Task: estimate the rev-vdW-DF2 result for the dissociation of Si3H8* into SiH3SiH2* and SiH3* on the Si-terminated CoSi2(111) slab precovered by CO at 3.6 per nm² (A = 1.12 nm²).
Answer: breaking Si–Si bond length in the transition state 2.67 angstrom, ν‡ (magnitude of the imaginary frequency, fixed slab) 123 1/cm, net adsorbate charge at the transition state from Bader analysis 0.11 e and zero-point energy correction to the forward activation energy -0.02 eV

Task: estimate the rev-vdW-DF2//r2SCAN+rVV10 result for the reaction Al(CH3COO)2* + F* + CH3COOH(g) → Al(CH3COO)3* + HF(g) at a top Al atom (originally bonded to 3 O and 3 F) on fluorinated (0001)-oriented alpha-phase Al2O3, fluorine areal density 15.3×10¹⁴ cm⁻² (cell area 1.37 nm²) (remark: not checked against measurements).
Answer: ΔE of ligand uptake -0.06 eV